1. hexagonal Pd3Zn2Sr (space group #191): GGA-PBEsol (remark: doubtful: the cell and its end members may not have kept one structure) ΔH_mix relative to SrZn5 (P6/mmm) and SrPd5 (P6/mmm) -345.3 meV/atom